{"compound": "amorphous Si3N4 with 4.3 NH2 and 4.3 NH per nm²", "system": "reaction N-H* + ZrCl4 → N-ZrCl3* + HCl, 1.16 nm² cell", "method": "ωB97M-V//r2SCAN+rVV10", "remark": "not checked against measurements; its edge-sharing tetrahedra may be unusually reactive; one patch of a glass that a learned potential made; the slab has a lower form", "reaction energy to the adsorbed products, relative to the separated reactants [eV]": -0.99, "reaction energy from the separated reactants to the separated products [eV]": -0.63, "by-product desorption energy [eV]": 0.36}
{"compound": "α-alumina", "space_group": "#167", "system": "Ga-for-Al substitution, charge 0, atom: Al with 6 O at 1.85 to 1.97 Å, 3.5 Å from the defect", "method": "PBEsol ΔSCF on r2SCAN geometries", "remark": "such values missed their lab check, which had only other elements", "Al 2p core-level shift (CLS) referenced to the ideal bulk crystal [eV]": -0.04}
{"compound": "aqueous-phase oxidation of InCl2(H2O)-NH2 (a model cluster for InN) with Br2 at the In-N bond", "system": "3 further explicit waters, etchant at 1 mol/L", "method": "r2SCAN-D4/SMD//B3LYP-D4", "remark": "this method missed its lab check; includes the metal's uptake of water; the metal may hold too few waters", "ΔG of the reactant complex vs. separated reactants (25 °C) [kJ mol⁻¹]": 6.7, "Gibbs free energy change from the separated reactants to the product complex at 25 °C [kJ mol⁻¹]": -18.7}
{"compound": "In-Ga-Zn oxide (amorphous, 3:2:1 metal atomic ratio)", "system": "Ga atom (bonded to 4 O; 3.39 Å from the defect) at an O vacancy (charge 0; the missing O was bonded to 2 In and 1 Ga; nearest metals In at 1.7 Å, In at 1.8 Å, Ga at 2.4 Å, In at 3.0 Å and Ga at 3.4 Å)", "method": "r²SCAN", "remark": "not checked against measurements; a learned potential made the glass; with the core hole its sign may differ", "initial-state gallium 1s core-electron binding energy minus its mean value in the film without defects [eV]": 0.12, "change in the atom's initial-state Ga 1s binding energy on introducing the defect [eV]": -0.03}
{"compound": "RuAl (ruthenium aluminide)", "space_group": "#221", "system": "(201)-oriented surface, unreconstructed, vicinal to Al-ended (100), second lowest-energy edge termination in PBEsol at midway chemical potentials, whose least coordinated atom is Al with 8 neighbours, with 0.5 fewer Al atoms per period than the crystal and its terraces would have", "method": "LDA on rescaled PBEsol geometries", "remark": "not checked against measurements", "vacuum work function [eV]": 4.52}
{"compound": "Al3Sc (scandium trialuminide)", "space_group": "#221", "system": "Li-for-Sc substitution", "method": "r²SCAN", "remark": "not checked against measurements", "dissolution energy of Li with elemental bulk Li and Sc as reference states [eV]": 1.71}
{"compound": "α-quartz SiO2", "space_group": "P3221", "system": "F on O's site next to Ge on Si's site, charge 0, spin 1/2, about C1 symmetry, nucleus: O with 1 Si at 1.60 Å and 1 Ge at 1.75 Å, 1.75 Å from the atom with the most spin", "method": "r2SCAN on HSE06 geometries", "remark": "in a test radical the isotropic part was over 25% off the all-electron value", "¹⁷O A_iso [MHz]": -82.5, "electron–nuclear dipolar coupling constant T for ¹⁷O (A∥ = A_iso + 2T) [MHz]": -18.2}
{"compound": "a free-standing (101) film of 6 cation layers cut from tetragonal (P42/nmc) Hf0.5Zr0.5O2", "system": "indexed on a 3.6 × 3.6 × 5.2 Å cell, Hf and Zr in alternate planes, bare, doped with 2 La for Hf and 1 O vacancy per 45 Å² cell, dopants in the middle layers", "method": "one-shot HSE06 on r2SCAN+rVV10 orbitals and geometries", "remark": "not checked against measurements; includes the doped film's leaving its phase", "La dissolution energy from hexagonal-phase La2O3, with monoclinic HfO2 as by-product [eV per La]": -0.599}
{"compound": "amorphous In-Ga oxide (In:Ga = 3:1)", "system": "O atom (bonded to 3 In; to 4 In without the defect; 3.09 Å from the defect) at interstitial H (charge -1; as H on metal; nearest metals Ga at 1.5 Å, In at 2.3 Å, In at 2.5 Å, In at 3.3 Å and Ga at 3.4 Å)", "method": "r²SCAN", "remark": "not checked against measurements; a learned potential made the glass; usually not the lowest form at this charge; includes a lasting rearrangement of the glass; without the cell's charged background, about 0.2 eV higher per unit of positive charge; with the core hole its sign may differ", "initial-state oxygen 1s core-electron binding energy minus its mean value in the film without defects [eV]": -0.38, "change in the atom's initial-state O 1s binding energy on introducing the defect [eV]": -0.16}
{"compound": "Cu (111), bare", "system": "methoxo(methyl)bis(methylcyclopentadienyl)hafnium adsorbed on a full inhibitor layer of 3-hexyne (bound by hexyne → C6H9* + ½ H2; 2.7 per nm²), 10 Pa gas pressure, 1.48 nm² cell", "method": "transition-state theory on r2SCAN+rVV10", "remark": "not checked against measurements; with estimated vibrations", "log10 θeq of the intact molecule at 250 °C, neglecting reactions": -8.8}
{"compound": "amorphous In-Ga-Zn oxide (In:Ga:Zn = 5:1:3)", "system": "Zn atom (neighbours O at 1.96, 2.09, 2.22 and 2.29 Å; H at 1.68 Å; nearest metal Zn at 2.70 Å; 1.68 Å from the defect) at interstitial H (charge -1; as H on metal; nearest metals Zn at 1.7 Å, Zn at 1.8 Å, Zn at 1.9 Å, In at 3.3 Å and In at 3.3 Å)", "method": "r²SCAN", "remark": "not checked against measurements; a learned potential made the glass; usually not the lowest form at this charge; without the cell's charged background, about 0.2 eV higher per unit of positive charge; with the core hole its sign may differ", "initial-state zinc 1s core-electron binding energy minus its mean value in the film without defects [eV]": 0.49, "change in the atom's initial-state Zn 1s binding energy on introducing the defect [eV]": -0.07}
{"compound": "Si2N2O (disilicon dinitride oxide)", "space_group": "#36", "system": "F-for-O substitution adjacent to a vacant O site, charge -1, atom: N with 3 Si at 1.72 to 1.93 Å, 2.6 Å from the defect", "method": "r²SCAN", "ground-state partial charge on nitrogen from Bader analysis [e]": -2.26, "change in N Bader charge relative to the perfect crystal [e]": 0.05}
{"compound": "Br⁺ fragment ion production via e⁻ + CHFClBr → CHFCl + Br⁺ + 2e⁻ in the gas phase", "method": "r2SCAN-D4//ωB97X-D3(BJ)", "0 K thermochemical threshold energy [eV]": 14.45}
{"compound": "the gas-phase reaction Rh(allyl)(CO)2 → Rh(allyl)(CO) + CO", "method": "a collision-limit estimate on ωB97M(2)//PBE0-D3(BJ)", "remark": "not checked against measurements", "upper-limit estimate of log10(k∞ / s⁻¹) at T = 200 °C": -3.3, "upper-limit estimate of log10(k∞ / s⁻¹) at T = 300 °C": 0.5, "upper-limit estimate of log10(k∞ / s⁻¹) at T = 400 °C": 3.1}
{"compound": "4H-silicon carbide", "system": "Cu-for-Si substitution, ground-state configuration in each charge state", "method": "r²SCAN", "remark": "not checked against measurements", "minimum eigenvalue of the elastic dipole tensor P(q = -2), electron chemical potential at the VBM (positive for a defect that expands the host) [eV]": -1.2, "intermediate principal double-force moment of the defect (elastic dipole, positive = expansive), charge -2, Fermi level at the top of the valence band [eV]": 5.5, "elastic dipole tensor, max. principal value (q = -2, EF at VBM, > 0 for expansion) [eV]": 14.3}
{"compound": "beta-Ga2O3", "space_group": "C2/m", "system": "interstitial N, net spin 0 μB at charge +3 and 1 μB at charge +2, in a metastable form at charge +3", "method": "r²SCAN", "remark": "the same atoms are lower as another defect; from an extrapolated curve; such barriers missed their lab check, and real ones can be far lower", "classical electron capture barrier at charge +3 from the configuration coordinate diagram [eV]": 0.20}
{"compound": "TiN(100) surface without adsorbates", "system": "recoil ejection of N from the surface, kick 50° from the outward normal at a random open azimuth to the N atom, which has 5 N-Ti bonds to the surface and is outermost, 0.71 nm² cell at 0 K, one trajectory after a recoil of 12.61 eV", "method": "r2SCAN molecular dynamics", "normal kinetic energy of the N atom at 6.34 fs [eV]": 4.77, "normal kinetic energy of the N atom at 12.65 fs [eV]": 4.90, "normal kinetic energy of the N atom at 18.67 fs [eV]": 3.84, "normal kinetic energy of the N atom at 26.6 fs [eV]": 2.21, "normal kinetic energy of the N atom at 37.5 fs [eV]": 1.13, "normal kinetic energy of the N atom at 51.65 fs [eV]": 0.74}
{"compound": "the 180° domain wall on (10-10) in wurtzite Al0.917Gd0.083N", "system": "the zigzag inversion boundary IDB*, one random arrangement of 216 sites", "method": "r2SCAN+rVV10", "remark": "not checked against measurements", "domain-wall energy [mJ/m²]": 189, "mean energy barrier for one-step propagation of a planar domain wall [mJ/m²]": 540}
{"compound": "zinc-blende Si0.5Ge0.5", "system": "B interstitial, an ordered alloy, charge 0, spin 1/2, about Cs symmetry, nucleus: Si with 4 Ge at 2.40 to 2.46 Å, 5.85 Å from the atom with the most spin", "method": "PBEsol on HSE06 geometries", "remark": "this charge is never the stable one; the isotropic part lacks core polarization", "isotropic hyperfine interaction with the ²⁹Si nucleus [MHz]": -54.3, "anisotropic ²⁹Si hyperfine constant b (A∥ = a + 2b) [MHz]": -3.89}
{"compound": "Si-N bond-breaking reaction in wet etching of silicon nitride by aqueous HF plus H3O⁺ (cluster model Si(NHSiH3)2(NH2)-NH2)", "system": "reactants plus 3 explicit H2O, preformed etchant complex conc. 1 M, associative mechanism, alt. to lowest path found", "method": "DLPNO-CCSD(T)/CBS//B3LYP-D4 plus ωB97M-V/SMD solvation", "remark": "this method missed its lab check; ωB97M-V's Si-N barriers are far below those from measured etch rates", "free energy of activation ΔG_act (25 °C, max. rise from reactants or any prior minimum) [kJ mol⁻¹]": 43.0}
{"compound": "amorphous HfO2 surface with an OH density of 6.7 nm⁻²", "system": "reaction Hf(NMe2)4 → HfC8H24N4(H)* (in which the surface's O-H bond parts, with what it took from the surface in brackets; Hf(NMe2)4 = tetrakis(dimethylamido)hafnium) at a full inhibitor layer of bis(dimethylamino)dimethylsilane (bound by SiMe2(NMe2)2 + H* → SiC4H12N* + C2H7N; 1.7 per nm²), less one molecule per cell,, supercell area of 1.19 nm²", "method": "optB88-vdW//r2SCAN+rVV10", "remark": "not checked against measurements; one patch of a glass that a learned potential made; other bonds change too", "ETS relative to the separated reactants [eV]": -1.58, "inhibitor-induced shift in transition-state energy (inhibited minus uninhibited surface, each at its best site) [eV]": 0.70, "reaction energy to the adsorbed products, relative to the separated reactants [eV]": -3.30}
{"compound": "YCoC2", "space_group": "#38", "system": "r2SCAN-relaxed structure, a < b < c", "method": "r²SCAN", "G/A (ballistic) across (001) [×10¹⁵ S/m²]": 0.221, "G/A (ballistic) across (100) [×10¹⁵ S/m²]": 0.317, "G/A (ballistic) across (010) [×10¹⁵ S/m²]": 0.229, "G/A (ballistic) across (110) [×10¹⁵ S/m²]": 0.290, "G/A (ballistic) across (101) [×10¹⁵ S/m²]": 0.300, "G/A (ballistic) across (011) [×10¹⁵ S/m²]": 0.254}
{"compound": "(001)-oriented silicon with a clean 2×1 surface", "system": "reaction AsH2C(CH3)3(g) → AsHC(CH3)3* + H* (dissociative adsorption) at facing atoms of two dimer rows (bare Si and bare Si), simulation cell of area 2.36 nm²", "method": "RPBE//r2SCAN+rVV10", "remark": "not checked against measurements; a state with two lone dangling bonds may have a lower, spin-polarized form", "ΔE_rxn (separated reactants → product) [eV]": -1.28}
{"compound": "IrSi (iridium monosilicide)", "space_group": "#62", "system": "H interstitial, preferred site, H chemical potential from H2(g)", "method": "r2SCAN+rVV10 on rescaled r2SCAN geometries", "remark": "not checked against measurements", "energy of solution ΔE_sol (ZPE not included) [eV]": 0.59, "energy of solution corrected for zero-point vibrations using r2SCAN frequencies [eV]": 0.60}